Computed values

Crystal, Space group, System, Method, Result
GeSiO4, Cmmm, at 2 GPa, DFT (PBE), first-shell Si bond distance (max.) 1.812 Å; relative volume change -0.849 %
C49 TiSi2, Cmcm, -0.75% uniaxial strain along [010], DFT (PBEsol), first-shell Si bond distance (max.) 3.082 Å; average Poisson strain 0.122 %